Simulation summary

1. Mo (110), bare, Mo(C6H6)2 adsorbed, in-plane cell area 1.12 nm²: transition-state theory on rev-vdW-DF2//r2SCAN+rVV10 (remark: this method missed its lab check on desorption; a structure isn't fully relaxed; crowded by its periodic images; the adsorbed molecule has a nearly broken bond) Arrhenius activation energy of molecular desorption (250 °C) 4.16 eV, log10 of the rate constant of molecular desorption in s⁻¹ (150 °C) -31.6, log10 of the rate constant of molecular desorption in s⁻¹ (250 °C) -22.1, log10 of the rate constant of molecular desorption in s⁻¹ (350 °C) -15.7, log10 of the rate constant of molecular desorption in s⁻¹ (450 °C) -11.1
2. amorphous SiO2 with 4.1 OH per nm², bis(ethylcyclopentadienyl)ruthenium adsorbed on a full inhibitor layer of CF3COOH (bound by CF3COOH + OH* → C2O2F3* + H2O; 3.4 per nm²), less one molecule per cell,, 1.45 nm² cell: transition-state theory on ωB97M-V//r2SCAN+rVV10 (remark: not checked against measurements; one patch of a glass that a learned potential made; the slab has a lower form; with estimated vibrations) Arrhenius activation energy of molecular desorption (250 °C) 0.82 eV, log10 of the rate constant of molecular desorption in s⁻¹ (150 °C) 8.4, log10 of the rate constant of molecular desorption in s⁻¹ (250 °C) 10.3, log10 of the rate constant of molecular desorption in s⁻¹ (350 °C) 11.6
3. amorphous Al2O3 with 7.2×10¹⁴ OH/cm², MoO2Cl2 adsorbed on a full inhibitor layer of methanesulfonic acid (bound by MeSO3H + OH* → CH3SO3* + H2O; 3.6 per nm²), less one molecule per cell,, in-plane cell area 1.11 nm²: transition-state theory on rev-vdW-DF2//r2SCAN+rVV10 (remark: not checked against measurements; one patch of a glass that a learned potential made; the slab has a lower form; with estimated vibrations) Arrhenius activation energy of molecular desorption (400 °C) 1.04 eV, log10 of the rate constant of molecular desorption in s⁻¹ (250 °C) 7.6, log10 of the rate constant of molecular desorption in s⁻¹ (400 °C) 9.8, log10 of the rate constant of molecular desorption in s⁻¹ (550 °C) 11.2
4. amorphous Si3N4 with 4.3×10¹⁴ cm⁻² NH2 and 4.3×10¹⁴ cm⁻² NH, MoCl5 adsorbed on a full inhibitor layer of pinacolborane (bound by HBpin + H* → BC6H12O2* + H2; 1.7 per nm²), in-plane cell area 1.16 nm²: transition-state theory on r2SCAN+rVV10 (remark: not checked against measurements; one patch of a glass that a learned potential made; the slab has a lower form; with estimated vibrations) Arrhenius activation energy of molecular desorption (400 °C) 0.78 eV, log10 of the prefactor of molecular desorption in s⁻¹ (400 °C) 16.5, log10 of the rate constant of molecular desorption in s⁻¹ (250 °C) 9.0, log10 of the rate constant of molecular desorption in s⁻¹ (400 °C) 10.7, log10 of the rate constant of molecular desorption in s⁻¹ (550 °C) 11.8
5. Cu (111), bare, HfCl4 adsorbed on a full inhibitor layer of CF3COOH (bound by CF3COOH → C2O2F3* + ½ H2; 6.1 per nm²), less one molecule per cell,, in-plane cell area 1.48 nm²: transition-state theory on r2SCAN+rVV10 (remark: not checked against measurements; it binds more strongly between the inhibitors; rates may be too high at low temperature; with estimated vibrations) Arrhenius activation energy of molecular desorption (250 °C) 0.59 eV, log10 of the prefactor of molecular desorption in s⁻¹ (250 °C) 16.5, log10 of the rate constant of molecular desorption in s⁻¹ (150 °C) 9.4, log10 of the rate constant of molecular desorption in s⁻¹ (250 °C) 10.8, log10 of the rate constant of molecular desorption in s⁻¹ (350 °C) 11.7
6. Ru (0001), bare, H2O adsorbed on a full inhibitor layer of acetic acid (bound by AcOH → C2H3O2* + ½ H2; 7.6 per nm²), in-plane cell area 1.57 nm²: transition-state theory on r2SCAN+rVV10 (remark: this method missed its lab check on layers' densities and losses; includes a rearrangement of the surface) Arrhenius activation energy of molecular desorption (250 °C) 0.61 eV, log10 of the prefactor of molecular desorption in s⁻¹ (250 °C) 17.3, log10 of the rate constant of molecular desorption in s⁻¹ (150 °C) 9.9, log10 of the rate constant of molecular desorption in s⁻¹ (250 °C) 11.3, log10 of the rate constant of molecular desorption in s⁻¹ (350 °C) 12.3, log10 of the rate constant of molecular desorption in s⁻¹ (450 °C) 12.9
7. amorphous HfO2 with 6.7 OH per nm², tetrakis(tert-butoxo)hafnium adsorbed on a full inhibitor layer of aniline (bound by aniline + OH* → C6H6N* + H2O; 4.2 per nm²), less one molecule per cell,, 1.19 nm² cell: transition-state theory on r2SCAN+rVV10 (remark: not checked against measurements; crowded by its periodic images; one patch of a glass that a learned potential made; with estimated vibrations) Arrhenius activation energy of molecular desorption (250 °C) 1.04 eV, log10 of the prefactor of molecular desorption in s⁻¹ (250 °C) 20.8, log10 of the rate constant of molecular desorption in s⁻¹ (150 °C) 8.4, log10 of the rate constant of molecular desorption in s⁻¹ (250 °C) 10.8, log10 of the rate constant of molecular desorption in s⁻¹ (350 °C) 12.4
8. W (110), bare, dichlorobis(cyclopentadienyl)hafnium adsorbed on a full inhibitor layer of (dimethylamino)trimethylsilane (bound by SiMe3(NMe2) → SiC5H14N* + ½ H2; 2.0 per nm²), less one molecule per cell,, in-plane cell area 1.48 nm²: transition-state theory on r2SCAN+rVV10 (remark: not checked against measurements; with estimated vibrations) Arrhenius activation energy of molecular desorption (250 °C) 1.92 eV, log10 of the prefactor of molecular desorption in s⁻¹ (250 °C) 18.8, log10 of the rate constant of molecular desorption in s⁻¹ (150 °C) -4.1, log10 of the rate constant of molecular desorption in s⁻¹ (250 °C) 0.3, log10 of the rate constant of molecular desorption in s⁻¹ (350 °C) 3.2
9. bare TiN(100), MoO2Cl2 adsorbed on a full inhibitor layer of diethyl sulfide (bound by Et2S → C2H5S* + C2H5*; 2.2 per nm²), 1.78 nm² cell: transition-state theory on optB88-vdW//r2SCAN+rVV10 (remark: not checked against measurements; with estimated vibrations) Arrhenius activation energy of molecular desorption (400 °C) 2.70 eV, log10 of the rate constant of molecular desorption in s⁻¹ (250 °C) -6.9, log10 of the rate constant of molecular desorption in s⁻¹ (400 °C) -1.1, log10 of the rate constant of molecular desorption in s⁻¹ (550 °C) 2.6
10. amorphous TiO2 with 4.1×10¹⁴ OH/cm², tricarbonyl(trimethylenemethane)ruthenium adsorbed on a full inhibitor layer of bis(dimethylamino)dimethylsilane (bound by SiMe2(NMe2)2 + H* → SiC4H12N* + C2H7N; 2.0 per nm²), in-plane cell area 1.46 nm²: transition-state theory on optB88-vdW//r2SCAN+rVV10 (remark: not checked against measurements; one patch of a glass that a learned potential made; with estimated vibrations) Arrhenius activation energy of molecular desorption (250 °C) 0.67 eV, log10 of the rate constant of molecular desorption in s⁻¹ (150 °C) 9.5, log10 of the rate constant of molecular desorption in s⁻¹ (250 °C) 11.1, log10 of the rate constant of molecular desorption in s⁻¹ (350 °C) 12.1